Simulation summary

Compound & Symmetry & Case & Theory & Result & measured \\
\hline
Eu$_{4}$PdCuZn$_{2}$ & P$\bar{6}$m2 & - & r2SCAN+D3(BJ) & lowest optical phonon frequency at Γ (imaginary shown as negative) 24.97 1/cm & - \\
Co & P4132 & - & HISS & density of states N(E) averaged over approximately E$_{F}$ ± 0.4 eV 0.257 states/eV per atom; spin polarization P close to the Fermi level -31.84 %; largest local spin magnetic moment μ$_{spin}$ 2.039 μ_B & Co (phase not stated): ordered moment = 1.71 μB (for Co, spin moment, 3d plus 4s, neutron diffraction) \\
Al$_{6}$Te$_{2}$Se$_{3}$S & P3m1 & ε$_{biax}$ = -1% in the (0001) plane & r2SCAN+D3(BJ) & average volume per atom 25.9 Å³ per atom & - \\
GeBiSbTe4 & Cm & -3.6% biaxial strain in the (100) plane & HSE & calculated band gap 0.17 eV & unstrained GeBiSbTe4 (trigonal, R-3m): band gap = 0.2 eV \\